Simulation summary

When the adsorbate reaction BF* + H* ⟶ HF* + B* on the (111) surface of iridium is calculated with r²SCAN+rVV10//rev-vdW-DF2 (remark: not checked against measurements), the reaction energy for separately adsorbed reactants and products is 2.32 eV.

When the reaction MoO2(acac)2 → C10H13MoO6* + H* (by C-H scission; MoO2(acac)2 = bis(acetylacetonato)dioxomolybdenum) at a full inhibitor layer of butanethiol (bound by BuSH → C4H9S* + ½ H2; 5.9 per nm²), less one molecule per cell, on clean molybdenum (110) surface (supercell area of 1.54 nm²) is calculated with rev-vdW-DF2//r²SCAN+rVV10 (remark: not checked against measurements; a product has no bond to the surface, and might desorb), the ΔE$_{rxn}$ (separated reactants → adsorbed products) is 0.23 eV.